Computed values

When Cs2KTlF6 (cesium potassium thallium fluoride) in C2/m is calculated with r²SCAN shifted to the HSE06 gap, the optical absorption edge at 1 μm⁻¹ (direct transitions only) is 6.38 eV, the theoretical absorption onset energy minus bandgap is 0.53 eV, the optical absorption edge at 10 μm⁻¹ (direct transitions only) is 6.80 eV, the α_direct at λ = 589 nm is 0.00 per μm and the theoretical maximum power conversion efficiency of a 0.5 μm thick solar cell from direct absorption is 0.0 %.
We ran DFT-r2SCAN on Mn3C2 in R-3c and found that its ρλ along the worst axis is 25.1 ×10⁻¹⁶ Ω m² and its spin polarization of the current is 18 %.
We ran DFT-r2SCAN on ErRh3B2 (erbium rhodium boride) in P6/mmm and found that its occupation n_5d per Er atom is 2.0, its band center ε_5d − E_F of occupied Er states is -3.00 eV, its occupation n_4d per Rh atom is 8.2, its band center ε_4d − E_F of occupied Rh states is -3.35 eV, its occupation n_2p per B atom is 2.4 and its band center ε_2p − E_F of occupied B states is -4.39 eV.
When ordered Ca3Mg1.5Zn0.5 in P21/m is calculated with DFT-r2SCAN, the orbital-resolved DOS at E_F for Ca 3d (eV⁻¹ per Ca atom) is 0.76 and the orbital-resolved DOS at E_F for Zn 3d (eV⁻¹ per Zn atom) is 0.005.
We ran r²SCAN+U on CoFeP4O12 in C2/c and found that its average Co Bader charge is 1.52 e, its average Fe Bader charge is 1.60 e, its average P Bader charge is 3.89 e and its average O Bader charge is -1.56 e.
When MnCoRuGe (manganese cobalt ruthenium germanide) in F-43m is calculated with DFT-r2SCAN, the first-neighbor distance r(Co–Ge) is 2.55 Å, the first-neighbor distance r(Mn–Co) is 2.55 Å and the first-neighbor distance r(Mn–Ru) is 2.55 Å.
When Nb2V3B6 (niobium vanadium boride) in Cmmm is calculated with DFT-r2SCAN, the average Nb Bader charge is 1.09 e, the average V Bader charge is 1.13 e and the average B Bader charge is -0.93 e.
We ran DFT-r2SCAN on the 151Eu Mössbauer parameters of SrEu2Al2Ge4 (strontium europium aluminum germanide) in C2/m and found that its isomeric shift of Eu referred to EuF3 is -9.7 mm/s, its Eu quadrupole coupling constant is -7.02 mm/s, its EFG tensor eigenvalue V_zz for Eu is -5.59 ×10²¹ V/m² and its EFG asymmetry parameter η at the Eu site is 0.58.
We ran r²SCAN+rVV10 on Rb2PbCl4F2 in C2/m and found that its ΔE_f is -1.95 eV/atom.
When Sr2ZnSb2 (strontium zinc antimonide) in Cmc21 is calculated with r²SCAN+rVV10 shifted to the HSE06 gap, the RI (long-wavelength limit) is 3.19, the ion-clamped dielectric constant is 10.2, the optical constant n at 589 nm is 3.89, the static electronic birefringence is 0.030, the birefringence at a wavelength of 589 nm is 0.312 and the optical absorption edge at 1 μm⁻¹ (direct transitions only) is 1.22 eV.
When LaInGe (lanthanum indium germanide) in Cmcm is calculated with DFT-r2SCAN, the average La Bader charge is 1.47 e, the average In Bader charge is -0.26 e and the average Ge Bader charge is -1.21 e.
When TlAcO3 in P21/m is calculated with DFT-r2SCAN, the C11 is 137 GPa, the C12 is 62.2 GPa, the C13 is 53.6 GPa, the C22 is 136 GPa, the C23 is 75.5 GPa and the C33 is 143 GPa.
When Fe2CoAl2B2 (iron cobalt aluminum boride) in Cmmm is calculated with DFT-r2SCAN, the C11 is 372 GPa, the C12 is 117 GPa, the C13 is 126 GPa, the C22 is 330 GPa, the C23 is 117 GPa and the C33 is 348 GPa.
When Mg3Sc4S8 (magnesium scandium sulfide) in C2/m is calculated with DFT-r2SCAN, the C11 is 171 GPa, the C12 is 35.0 GPa, the C13 is 36.8 GPa, the C22 is 173 GPa, the C23 is 36.4 GPa and the C33 is 164 GPa.
We ran DFT-r2SCAN on intermetallic CaPtBi in Pnma (remark: metallic, and in good metals electrons carry most of the heat) and found that its ratio of bulk modulus to shear modulus is 2.69, its longitudinal sound velocity v_L is 3.36 km/s, its transverse elastic wave velocity v_t is 1.68 km/s, its average sound velocity is 1.88 km/s, its Debye temperature T_D is 194 K and its minimum lattice thermal conductivity κ_min is 0.45 W/(m·K).
We ran DFT-r2SCAN on PbGdCuS3 (lead gadolinium copper sulfide) in Cmcm and found that its formation energy relative to the convex hull is 1 meV/atom, its cohesive energy is 4.55 eV/atom, its mass density is 6.57 g/cm^3 and its DFT+SOC formation energy is -1.235 eV/atom. When PbGdCuS3 (phase not stated) is measured, the density is 6.65 g/cm³ (calculated from lattice parameters, X-ray).
When intermetallic La2RhCu in P21/m is calculated with DFT-r2SCAN, the C44 is 8.0 GPa, the C55 is 12.8 GPa, the C66 is 23.9 GPa, the C15 is -3.8 GPa, the C25 is 3.6 GPa and the C35 is 0.6 GPa.
We ran DFT-r2SCAN on SrEuF4 (strontium europium fluoride) in P4/mmm and found that its total magnetic moment per atom is 1.17 μB/atom.
We ran r²SCAN+U on Li2CePuF8 (lithium cerium plutonium fluoride) in I-4 and found that its abs(m_spin) on Ce (SOC) is 0.94 μ_B, its abs(m_spin) on Pu (SOC) is 4.30 μ_B and its total spin mag. moment incl. SO coupling is 5.84 μB per formula unit.
We ran DFT-r2SCAN on intermetallic Mg2MnRh3 in Cmmm and found that its unscreened plasma frequency is 3.18 eV, its root-mean-square Fermi velocity is 3.43 ×10⁵ m/s, its interconnect figure of merit ρλ is 18.9 ×10⁻¹⁶ Ω m², its min. plasma freq. is 2.92 eV, its max. plasma freq. is 3.53 eV and its ρ_0λ along the best axis is 15.5 ×10⁻¹⁶ Ω m².
When intermetallic CaAu2Al in P63/mmc is calculated with DFT-r2SCAN (remark: metallic, and in good metals electrons carry most of the heat), the κ_e (Wiedemann–Franz, 300 K) is 51 W/(m·K), the ratio of bulk modulus to shear modulus is 1.86, the longitudinal sound velocity v_L is 3.52 km/s, the transverse elastic wave velocity v_t is 1.97 km/s, the average sound velocity is 2.19 km/s, the Debye temperature T_D is 238 K and the minimum lattice thermal conductivity κ_min is 0.55 W/(m·K).
We ran DFT-r2SCAN on intermetallic V8Mo4Cr in C2/m and found that its occupation n_3d per V atom is 3.9, its band center ε_3d − E_F of occupied V states is -1.49 eV, its occupation n_4d per Mo atom is 5.4, its band center ε_4d − E_F of occupied Mo states is -2.27 eV, its occupation n_3d per Cr atom is 5.2 and its band center ε_3d − E_F of occupied Cr states is -1.61 eV.
We ran r²SCAN + spin-orbit coupling on Bi2ScO4F in P4/mmm and found that its bandgap (r2SCAN, SOC included) is 1.83 eV.
We ran DFT-r2SCAN on InSn2S3 in Immm and found that its first-neighbor distance r(In–S) is 2.86 Å and its first-neighbor distance r(Sn–S) is 2.87 Å.
When intermetallic Ni2Cu3Au4 in C2/m is calculated with DFT-r2SCAN, the interband part of Im ε(ω) at a photon energy of 3 eV is 9.5 and the interband part of Im ε(ω) at a photon energy of 5 eV is 5.4.
When intermetallic CaNb2Ga4 in I4/mmm is calculated with DFT-r2SCAN, the g(E_F) is 0.62 per eV per atom.
When YZr2Al in Cmcm is calculated with DFT-r2SCAN, the unscreened plasma frequency is 2.84 eV, the root-mean-square Fermi velocity is 2.69 ×10⁵ m/s, the interconnect figure of merit ρλ is 17.7 ×10⁻¹⁶ Ω m², the min. plasma freq. is 2.28 eV, the max. plasma freq. is 3.15 eV and the ρ_0λ along the best axis is 14.8 ×10⁻¹⁶ Ω m².
We ran r²SCAN+rVV10 on TiAsSe4 in C2/m and found that its C_abs/V of a small sphere in water (400–700 nm) is 12 μm²/μm³ and its C_abs/V of a small sphere in water (700–1350 nm) is 5.9 μm²/μm³.
We ran DFT-r2SCAN on Cu4Au2Al in I4/mmm and found that its theoretical energy band gap is 0.00 eV.
When Pb3O2(OH)Cl in Pmc21 is calculated with r²SCAN+rVV10, the C44 is 15.0 GPa, the C55 is 13.1 GPa and the C66 is 6.2 GPa.
When CsBaPuCl6 (cesium barium plutonium chloride) in P-31c is calculated with r²SCAN+rVV10, the theoretical E_g^dir is 1.14 eV and the theoretical band gap in the presence of spin-orbit coupling is 0.98 eV.
We ran r²SCAN+U+rVV10 on Cs2InTiI6 (cesium indium titanium iodide) in C2/m and found that its m_h* (3° from a*) is 0.57 m0, its hole effective mass along [010] is 0.64 m0 and its m_h* (3° from c) is 0.87 m0.